Simulation summary

Ni3Si (Pm-3m), dissolved Mg, rich limits set by the pure elements or spontaneous vacancies, ignoring other compounds; optB86b-vdW on r²SCAN geometries (remark: the same calculation in r2SCAN missed its lab check; this route is in doubt); activation energy for Ni-vacancy-mediated diffusion at equilibrium under Ni-rich conditions, referenced to the most stable site: 3.44 eV; Q (V_Ni mechanism, equilibrium, Si-rich, from the most stable site): 1.82 eV
second transition state for H₃PO₄-assisted hydrolysis of the Si–N bond in the SiBN cluster model Si(NH₂)₃-NHBH₂ in aqueous solution, 3 further explicit waters, etchant at 1 mol/L, associative path; at this point: 2 H transfers; ωB97M-V/SMD//B3LYP-D4; bond order (Wiberg) of the Si–N linkage to the departing fragment: 0.69; intrinsic atomic orbital partial charge on the central silicon atom: 1.74 e; net atomic charge of the leaving N from IAO population analysis: -0.94 e
β-Si₃N₄(0001) surface with 6.0 NH₂/nm² and 6.0 NH/nm², reaction N-SiH(NMe2)2* + N → N-SiH(NMe2)(NMeCH2)* + NH (hydrogen abstraction by a radical; following N-H* + SiH(NMe2)3 → N-SiH(NMe2)2* + HNMe2; the grafted Si is bonded to one NH of the surface), simulation box cross-sectional area: 1.50 nm2; HSE06-D3(BJ)//r²SCAN+rVV10; lowest unoccupied energy level of the product slab with respect to vacuum, without any gaseous by-product: -0.98 eV
germanium (Ge), substitutional silver dopant, at the measured lattice, charge -2, spin 1/2, about Cs symmetry, nucleus: Ge with 3 Ge at 2.41 to 2.45 Å and 1 Ag at 2.43 Å, 3.95 Å from the atom with the most spin, mean of 2 alike; PBEsol on HSE06 geometries (remark: probably depends on the cell's size; sensitive to the k-mesh); net unpaired spin inside the atomic Voronoi polyhedron: 0.044 electrons
ruthenium aluminide (RuAl) (Pm3̄m, cubic), potassium diffusion via vacancies, substituting for Al, as a complex with a vacant Al site; PBEsol on r²SCAN geometries (remark: the same calculation in r2SCAN missed its lab check; a structure wasn't relaxed in its final electronic state; a lower path may be missing; the vacancy wasn't relaxed in its final electronic state); Ea for diffusion at constant cv: 1.94 eV
non-crystalline Ga-Zn oxide of metal composition Ga:Zn = 1:5, Ga atom (bonded to 4 O; 2.80 Å from the defect) at interstitial H (charge -1; as a hydroxyl; nearest metals Zn at 2.4 Å, Zn at 2.5 Å, Zn at 2.5 Å, Zn at 2.6 Å and Ga at 2.8 Å); r²SCAN (remark: not checked against measurements; a learned potential made the glass; metals trap two of the electrons, and in HSE06 such forms are almost never as stable as charge +1; includes a lasting rearrangement of the glass; without the cell's charged background, about 0.2 eV higher per unit of positive charge; with the core hole its sign may differ); initial-state Ga 1s core-level binding energy shift relative to the Ga average in the defect-free film: 0.13 eV; Ga 1s BE shift (initial state only, same atom, defective minus pristine): 0.29 eV
wurtzite AlN (P63mc), interstitial Fe, charge +3, 1 unpaired electron, no free-carrier scattering, 1e20 defects/cm³, 300 K, relaxation-time approximation; PBEsol (partly with r²SCAN force constants) + T-matrix and Boltzmann transport (remark: the same calculation in r2SCAN missed its lab check on dopants that give free carriers; the defect's scattering is probably a little low; leaves out scattering by the defect's spin or reorientation); phonon frequency at 50% thermal conductivity accumulation: 3.2 THz; phonon mean free path ℓ at which the normalised accumulated κ is 50%: 450 nm
EtSH adsorbed on bare WC(0001), ending in W, coverage 1.14 per nm², reacted: split into C2H5S (on W) and H (on W), 1 S-H bond opened; vdW-DF2 (remark: the same calculation in r2SCAN+rVV10 missed its lab check; other products may be lower); adsorption energy with surface reaction, referenced to the gas-phase molecule (exothermic negative): -2.71 eV
α-aluminum oxide, yttrium substitutional on aluminum adjacent to a zinc substitutional on aluminum, most stable configuration of each charge state; HSEsol (remark: not checked against measurements); trap level Et − Ev (+/0): 0.62 eV; pressure coefficient of the energy separation from the VBM up to the (+1/0) level: -9 meV/GPa; pressure dependence of the (+1/0) level depth below EC, d(EC − ET)/dP: 58 meV/GPa
near-interfacial O vacancy in the am-Al₂O₃/ZnO(112̄0) heterostructure, a-Al₂O₃ side, 2.3 Å from interface 2, site with 3 Al nearest neighbors; HISS (remark: one site in one model; shallow levels aren't counted; a nearby site is lower; a lower state of another sort isn't counted; a lower structure may be missing); thermodynamically stable charge state for EF at the ZnO valence band maximum: 2 e; thermodynamically stable charge state at EF = E_CBM in ZnO: 0.00 e
decomposition of surface-bound Ir(CH₂CHCH₂)₃ to surface-bound Ir(CH₂CHCH₂)₂(CH₂CHCH) and H on Ir(111) with 1.9 coadsorbed CH₂CHCH₂ per nm², slab area 1.61 × 10⁻¹⁴ cm² per cell; r²SCAN+rVV10//rev-vdW-DF2 (remark: the same calculation in rev-vdW-DF2 missed its lab check on clean surfaces' barriers; the clean surface was searched harder than the layer; it binds differently on the clean surface); transition-state energy relative to that on the clean surface, both referenced to the gas phase: 0.93 eV
amorphous SiOₓ with x = 1.75 (modelled as Si40O70), one He atom; transition-state theory on r²SCAN on r²SCAN+rVV10 geometries (remark: not checked against measurements; the glass is a bond-switching model; uncertain by an order of magnitude or more; a real film may be far more permeable); log₁₀[P/(mol m⁻¹ s⁻¹ Pa⁻¹)] for the dilute gas at 25 °C, 5-cell median: -18.2; log₁₀[P/(mol m⁻¹ s⁻¹ Pa⁻¹)] for the dilute gas at 200 °C, 5-cell median: -16.4; log₁₀[P/(mol m⁻¹ s⁻¹ Pa⁻¹)] for the dilute gas at 400 °C, 5-cell median: -15.4; log₁₀[P/(mol m⁻¹ s⁻¹ Pa⁻¹)] for the dilute gas at 900 °C, 5-cell median: -14.4
C-type scandia, fluorine substitutional on oxygen adjacent to a hydrogen interstitial defect, charge 0, C1 symmetry, local vibrational mode: the highest of 3; r²SCAN; harm. freq.: 1398 cm^-1; vibrational wavenumber in the harmonic approximation using a cell with 80 sites and a single k point: 1422 cm^-1; ω_harm (defect H → D): 1001 cm^-1
SiO₂/Si(001) interface, Si atom (bonded to 1 P at 2.29 Å and 3 Si at 2.34 to 2.41 Å; bonded to the added P; 1.9 Å into the Si from the interface) at a Si dangling bond (backed by three Si, a model of the Pb1 centre) with P in place of the Si (charge 0; 0.6 Å into the Si from the interface) in a stack; PBEsol ΔSCF on HSE06 geometries (remark: atoms' shifts narrowly missed their lab check; one small model of the interface; the frozen core made Si's shifts 12% too large in test molecules); BE(Si 2p) − mean BE(Si 2p inside defect-free Si): 0.26 eV; initial-state term of the Si 2p XPS chemical shift, measured from the mean peak position within the Si layer of the defect-free model: 0.17 eV; final-state relaxation part of the Si 2p chemical shift vs. the average line inside defect-free silicon: 0.09 eV
bilayer of PtSSe (S-Pt-Se from the bottom) with its upper layer shifted 5/6 of the cell's long diagonal from AbC CbA stacking, sites lettered from the bottom, anions in capitals, AbC AcB is at 1/3; r²SCAN+rVV10 (remark: not checked against measurements); ΔE vs. AbC AcB stacking: 65.62 meV per unit cell; perpendicular distance between facing atomic planes of neighbouring layers: 3.446 Å; electrostatic potential jump from the vacuum below to the vacuum above: 1312.5 mV
gas-phase dissociative electron attachment e⁻ + Te(NH2)(OtBu) → Te(NH2) + OtBu⁻; B2GP-PLYP-D3(BJ)//ωB97X-D3(BJ) (remark: not checked against measurements); 0 K thermochemical threshold energy: 0.61 eV
(101)-oriented alpha-cristobalite SiO₂ with a silanol number of 4.9 OH/nm2 (all single silanols), reaction O-Zr(NEtMe)3* → O-Zr(NEtMe)(NMeCHMe)* + HNEtMe (hydrogen transfer between ligands; following O-H* + Zr(NEtMe)4 → O-Zr(NEtMe)3* + HNEtMe; the grafted Zr is bonded to one O and one OH of the surface), simulation box cross-sectional area: 1.63 nm2; transition-state theory on RPBE//r²SCAN+rVV10 (remark: not checked against measurements); log10 of the first-order rate constant for barrier crossing in 1/s at 100 °C: -4.2; log10 of the first-order rate constant for barrier crossing in 1/s at 200 °C: -0.5; log10 of the first-order rate constant for barrier crossing in 1/s at 300 °C: 1.8; log10 of the first-order rate constant for barrier crossing in 1/s at 400 °C: 3.5
amorphous In-Ga oxide (In:Ga = 1:5), O atom (bonded to 3 Ga at 1.80 to 1.93 Å), defect-free, quenched sample 7; r²SCAN with semicore states (remark: such values missed their lab check; a learned potential made the glass); NQCC C_Q for ¹⁷O: 5.61 MHz
hydroxylated anatase TiO₂(001) slab with 4.7 terminally bound OH per nm² of surface, C atom (bonded to H, O and C) of intact adsorbed MeCHO, areal coverage of 0.78 per square nanometer; PBEsol ΔSCF on r²SCAN+rVV10 geometries (remark: the real surface's full reconstruction is left out; at best metastable, as a reacted form is lower; less sure, as electrons probably drifted into a level that the hole pulls down); EB(C 1s) (adsorbate-free surface E_vac = 0, calibrated to one experimental line): 293.21 eV
non-crystalline Ga-Zn oxide of metal composition Ga:Zn = 5:1, O atom (bonded to 2 Ga and 1 Zn; 2.62 Å from the defect) at an O vacancy (charge +2; the missing O was bonded to 3 Ga and 1 Zn; nearest metals Ga at 1.9 Å, Ga at 2.3 Å, Zn at 2.5 Å, Ga at 2.8 Å and Ga at 3.0 Å); HSE06 on r²SCAN geometries (remark: such values missed their lab check; a learned potential made the glass; includes a lasting rearrangement of the glass); NQCC C_Q for ¹⁷O: 4.79 MHz
Al(CH3)F adsorbed on Al-terminated NiAl(100); r²SCAN+rVV10//rev-vdW-DF2 (remark: the same calculation in rev-vdW-DF2 missed its lab check); energy of formation from Al(s), CH₄(g), HF(g) and H₂(g): -2.43 eV
hafnon (hafnium orthosilicate), scandium substitutional on hafnium, charge 0, spin 1/2, about C1 symmetry, nucleus: Si with 4 O at 1.59 to 1.67 Å, 1.67 Å from the atom with the most spin; HSE (remark: a lower, rearranged state exists; the isotropic part lacks core polarization); smallest-magnitude principal value of the ²⁹Si hyperfine tensor: 23.2 MHz; intermediate-magnitude principal value of the ²⁹Si hyperfine tensor: 24.8 MHz; ²⁹Si HF tensor principal value Aii (largest in magnitude): 25.9 MHz
Mo(PhMe) adsorbed on Mo(110) precovered with 9.1 O per nm², slab area 1.75 × 10⁻¹⁴ cm² per cell; rev-vdW-DF2; net charge of the adsorbed species by Bader analysis: 0.91 e; adsorption-induced work function shift Δφ: -1.06 eV; highest harmonic vibrational frequency of the adsorbate: 3124 cm^-1
free-standing (010) slab of polar orthorhombic (Pca21) ZrO₂ with 6 cation layers, polar axis [001], H₂O-covered surfaces (4 H₂O/27 Å² each); r²SCAN+rVV10 (remark: not checked against measurements); percentage change from bulk in the separation of cation layers 1 and 2 (labelled from the surface inwards, mean of upper and lower faces): -1.7 %; percentage change from bulk in the separation of cation layers 2 and 3 (labelled from the surface inwards, mean of upper and lower faces): 0.1 %; percentage change from bulk in the separation of cation layers 3 and 4 (labelled from the surface inwards, mean of upper and lower faces): -0.4 %